In<sub>2</sub>O<sub>3</sub> (amorphous), O atom (bonded to 4 In; 2.60 Å from the defect) at an O vacancy holding one H (charge +1; as H on metal; the missing O was bonded to 4 In; nearest metals In at 2.0 Å, In at 2.1 Å, In at 2.2 Å, In at 2.9 Å and In at 3.5 Å)
functional: HSE06 on r2SCAN geometries
remark: such values missed their lab check; a learned potential made the glass; the sign means little, as η is near 1
¹⁷O quadrupole coupling constant (C_Q): -2.33 MHz